When Ga3Al2InN6 (P31m, trigonal) is calculated with WC, the volume is 11.8 Å^3/atom. When HgZnS2 (P3m1) is calculated with HSEsol, the calculated VBM–CBM gap is 1.39 eV. We ran DFT-PBEsol on NaLiCl2 (11-20) (R-3m, rhombohedral) (slab thickness = 7.5 Å) and found that its surface formation energy is 0.30 J m⁻². We ran RPBE+U on a sheet of Cr2ICl2Br3 (remark: doubtful: it includes the strain energy of another functional's geometry) and found that its alloy formation energy referenced to the corresponding Cr2Cl3Br3 and Cr2I3Br3 sheets is -1.444 meV per atom.